BaSiO3 (P2_1/c, no. 14); r²SCAN; total magnetic moment per atom: 0.00 Bohr magnetons per atom
SrCdS2 (Pnma, no. 62); r²SCAN; total magnetic moment per atom: 0.00 Bohr magnetons per atom
AgMgGaSe3 (I-42d, no. 122); r2SCAN+rVV10; total magnetic moment per atom: 0.00 Bohr magnetons per atom
Hf4ON (P2_1/c, no. 14); r²SCAN; total magnetic moment per atom: 0.00 Bohr magnetons per atom
Ba2NiZn (Amm2, no. 38); r2SCAN+rVV10; total magnetic moment per atom: 0.00 Bohr magnetons per atom
LiBeBO3 (P2_1/c, no. 14); PBE0; total magnetic moment per atom: 0.00 Bohr magnetons per atom
wurtzite CdO (P63mc); r²SCAN; total magnetic moment per atom: 0.00 Bohr magnetons per atom
BeCdSn2P4 (I-4, no. 82); r2SCAN+rVV10; total magnetic moment per atom: 0.00 Bohr magnetons per atom
Zr5Os (C2/m, no. 12); r²SCAN; total magnetic moment per atom: 0.00 Bohr magnetons per atom
La2Pt3P (Fmmm); r²SCAN; total magnetic moment per atom: 0.00 Bohr magnetons per atom
TiV15O24 (P1); r2SCAN+U (remark: the magnetic order is undecided); total magnetic moment per atom: 0.12 Bohr magnetons per atom
Sn4Se4Br (I4/m, no. 87); r2SCAN+rVV10; total magnetic moment per atom: 0.00 Bohr magnetons per atom
Na2CdTeS (P3m1, no. 156); r²SCAN; total magnetic moment per atom: 0.00 Bohr magnetons per atom
Cu2ZnSiSe2S2 (C2, no. 5); r2SCAN+rVV10; total magnetic moment per atom: 0.00 Bohr magnetons per atom
In3AlP4 (I-42m); HSE; total magnetic moment per atom: 0.00 Bohr magnetons per atom
CaZr4N5 (I4/m); r²SCAN; total magnetic moment per atom: 0.00 Bohr magnetons per atom